Within r2SCAN, a Ga atom (bonded to 4 O; 3.51 Å from the defect) at interstitial H (charge -1; as H on metal; nearest metals In at 1.8 Å, In at 2.3 Å, Ga at 3.2 Å, Zn at 3.5 Å and Ga at 3.5 Å) in reduced-density amorphous InGaZnO4 (ρ = 5.53 g cm⁻³) (remark: such values missed their lab check; a learned potential made the glass; usually not the lowest form at this charge) is found to have a C_Q (e²qQ/h) of ⁷¹Ga of 14.4 MHz and an electric-field-gradient (EFG) asymmetry η of 0.69.
The reaction OH* + aniline → NHPh* + H2O on a-SiO2 with an OH site density of 4.1 sites/nm² (1.45 nm² cell) was studied in HSE06-D3(BJ)//r2SCAN+rVV10 (remark: not checked against measurements; one patch of a glass that a learned potential made; the gaseous product is hardly bound there; the slab has a lower form), where its ΔEr for forming the adsorbed products from the non-interacting reactants equals 0.52 eV.